{"compound": "Mn5Nb4Zr", "space_group": "P4/mmm", "method": "r2SCAN", "calculated energy gap [eV]": 0.0}
{"compound": "(010) Al2GaN3 surface", "space_group": "Cc", "system": "14.1 Å film", "method": "MS-B86bl", "E_vac − E_CBM [eV]": 2.9}
{"compound": "(11-20) BaCu2Ni surface", "space_group": "R-3m", "system": "8.3 Å film", "method": "HSE06", "calculated energy gap [eV]": 0.0}
{"compound": "Br4Cs2I2Sn", "space_group": "I4/mmm", "method": "DD-r2SCANH", "calculated energy of the lowest unoccupied state relative to the highest occupied state [eV]": 2.818}
{"compound": "Al12W", "space_group": "Im-3", "system": "rhodium substituting for tungsten, 1 in 4", "method": "r2SCAN", "unit-cell edge length a [Å]": 7.522, "mean distance between the dopant and its 12 nearest neighbours [Å]": 2.715, "ΔV_atom/V_atom [%]": -0.660}
{"compound": "CdIn2O4", "space_group": "I41/amd", "system": "titanium substituting for cadmium, 1 in 4", "method": "PBEsol", "substitutional energy [eV]": -2.9}
{"compound": "MnNi2Zn", "space_group": "Fm-3m", "system": "neutral Zn vacancy, 32-atom cell", "method": "PBEsol", "density of states within about 0.4 eV of the Fermi energy [states/eV per atom]": 0.600, "spin polarization near the Fermi level [%]": -16.85, "total spin magnetic moment of the cell [μB]": 34.78, "largest local magnetic moment (spin contribution) [μB]": 3.376}
{"compound": "(100) CoNi2Ta surface", "space_group": "I-4m2", "system": "9.1 Å film", "method": "MS-PBEl", "vacuum work function [eV]": 4.4}